First-principles data

At the PET-OMat-S+D3(BJ) (machine-learned potential) level, orthorhombic SbNS2Cl6 (Immm, orthorhombic) (pressurized to 1 GPa) shows a lowest zone-centre optic mode frequency (negative when imaginary) of -52.38 cm⁻¹. At the PBEsol level, trigonal AlB5N6 (P3m1, trigonal) ((0001)-plane biaxial strain: +2.25%) shows a lowest zone-centre optic mode frequency (negative when imaginary) of 156.1 cm⁻¹, a Tr(κ_L)/3 at 300 K of 148.9 W/(m·K), a κ_ph(300 K) perpendicular to the c axis of 189.8 W/(m·K) and a Tr(κ_L)/3 at 300 K with zero isotopic mass variance of 176.8 W/(m·K). According to PBEsol, rhombohedral SrIn2P2 (R-3m, rhombohedral) has a lowest zone-centre optic mode frequency (negative when imaginary) of 61.59 cm⁻¹. According to HSE06, tetragonal LuCo2Ge2 (I4/mmm, tetragonal) has a lowest zone-centre optic mode frequency (negative when imaginary) of 108.8 cm⁻¹.